First-principles data

PtCoO$_{4}$ in #31 was studied in r2SCAN (remark: the magnetic order is undecided), where its maximum local magnetic moment equals 0.53 Bohr magnetons, its μ_0M_s equals 0.20 T, its absolute spin polarisation at the Fermi level equals 97 % and its energy of the lowest non-ferromagnetic order relative to the ferromagnetic state equals 4 meV per magnetic atom.